{"compound": "a single Cu adatom on Cu(100) with Sn in a quarter of its top layer", "method": "r2SCAN+rVV10", "remark": "the adatom is partly embedded, or the surface buckles under it; probably depends on the cell's size; the added element's arrangement is assumed", "energy change on exchange with a surface atom [eV]": -0.301}